Crystal; Symmetry; Theory; Remark; Mean spins by Hirshfeld partitioning (Mn) [μB]
Nb4Mo3Mn; P4/mmm; r2SCAN; With all its spins parallel, the crystal lies 31 meV per spin above this order in r2SCAN, which is far more than in the model. So its spins don't follow the model, and none of these values can be relied on; 2.55